At the RPBE at r2SCAN's lattice level, a nearest-neighbor F$_\text{i}$–S$_\text{C}$ pair in 4H-silicon carbide (4H structure, net charge +1, Cs-symmetric geometry) (remark: further local modes may be missing) shows a mean F–Si distance (defect F to 3 Si neighbours) of 1.940 Å.